NiCl2 bulk (R-3m), etch reaction NiCl2(s) + C2H6(g) → NiCl(C2H5)(g) + HCl(g) | rev-vdW-DF2//r2SCAN+rVV10 (remark: only r2SCAN+rVV10 has a lab check's verdict; another spin state is close in energy) | overall reaction energy per atom removed: 3.10 eV
bulk ZnCl2 (Pna21), etch reaction ZnCl2(s) + PMe3(g) → ZnCl2(PMe3)(g) | r2SCAN+rVV10 | overall reaction energy per atom removed: 0.44 eV
GaF3(01-12) plus one GaF3 unit, reaction Ga* + 3 F* + Al(CH3)3(g) → GaF2(CH3)(g) + AlF(CH3)2(g) at the added Ga atom (originally bonded to 6 F), 2.01 nm^2 surface supercell | HSE06-D3(BJ)//r2SCAN+rVV10 (remark: r2SCAN+rVV10 missed its lab check on which materials etch) | overall reaction energy per atom removed: 0.90 eV
(10-14) MgCl2 surface, reaction Mg* + 2 Cl* + Hacnac(g) → Mg vacancy + MgCl(acnac)(g) + HCl(g) (acnac = 4-iminopent-2-en-2-olate) at a top Mg atom (originally bonded to 5 Cl), 1.56 nm^2 surface supercell | rev-vdW-DF2//r2SCAN+rVV10 (remark: r2SCAN+rVV10 missed its lab check on which materials etch) | overall reaction energy per atom removed: 2.65 eV
SrF2(111), reaction Sr* + 2 F* + 2 H(Me2amd)(g) → Sr vacancy + Sr(Me2amd)2(g) + 2 HF(g) (Me2amd = N,N'-dimethylacetamidinate) at a top Sr atom (originally bonded to 7 F), 1.29 nm² cell | HSE06-D3(BJ)//r2SCAN+rVV10 (remark: r2SCAN+rVV10 missed its lab check on which materials etch) | overall reaction energy per atom removed: 7.38 eV
CoCl2(10-14), reaction Co* + 2 Cl* + CH3CN(g) → Co vacancy + CoCl2(CH3CN)(g) at a top Co atom (originally bonded to 5 Cl), 1.49 nm² cell | RPBE//r2SCAN+rVV10 (remark: not checked against measurements) | overall reaction energy per atom removed: 0.16 eV
ZrF4 bulk (C2/c), etch reaction ZrF4(s) + 3 HI(g) → ZrFI3(g) + 3 HF(g) | RPBE//r2SCAN+rVV10 (remark: only r2SCAN+rVV10 has a lab check's verdict) | overall reaction energy per atom removed: 1.44 eV
α-AlF3(01-12) with an added AlF3 monomer, reaction Al* + 3 F* + 2 pyridine(g) → AlF3(py)2(g) (py = pyridine) at the added Al atom (originally bonded to 5 F), 1.92 nm^2 surface supercell | ωB97M-V//r2SCAN+rVV10 (remark: not checked against measurements) | overall reaction energy per atom removed: 0.54 eV
LaF3 bulk (P-3c1), etch reaction LaF3(s) + PMe3(g) → LaF3(PMe3)(g) | ωB97M-V//r2SCAN+rVV10 (remark: only r2SCAN+rVV10 has a lab check's verdict) | overall reaction energy per atom removed: 3.86 eV
fluorinated monoclinic ZrO2(-111), with 18.0 F per nm², reaction Zr* + 4 F* + 3 Zn(C2H5)2(g) → Zr vacancy + ZrF(C2H5)3(g) + 3 ZnF(C2H5)(g) at a top Zr atom (originally bonded to already come out onto the surface, 6.4 Å from its site, and has 6 F), in a rebuilt form of the surface, 1.33 nm² cell | HSE06-D3(BJ)//r2SCAN+rVV10 (remark: r2SCAN+rVV10 missed its lab check on which materials etch; the surface has many rebuilt forms, and lower ones may exist; the surface is metastable, as it has a lower form) | overall reaction energy per atom removed: 6.09 eV
a-HfO2 with an areal fluorine density of 6.7×10¹⁴ cm⁻², reaction Hf* + 4 F* + Si(CH3)3(OCH3)(g) → Hf vacancy + HfF3(OCH3)(g) + SiF(CH3)3(g) at a top Hf atom (originally bonded to 5 F and 1 O), 1.19 nm^2 surface supercell | RPBE//r2SCAN+rVV10 (remark: r2SCAN+rVV10 missed its lab check on which materials etch; one patch of a glass that a learned potential made; the surface is metastable, as it has a lower form) | overall reaction energy per atom removed: 1.32 eV
fluorinated β-Ga2O3(010) with 11.6 F/nm², reaction Ga* + 3 F* + 3 CH4(g) → Ga vacancy + Ga(CH3)3(g) + 3 HF(g) at a top Ga atom (originally bonded to 3 F and 2 O), 1.37 nm^2 surface supercell | ωB97M-V//r2SCAN+rVV10 (remark: r2SCAN+rVV10 missed its lab check on which materials etch; the surface is metastable, as it has a lower form) | overall reaction energy per atom removed: 7.71 eV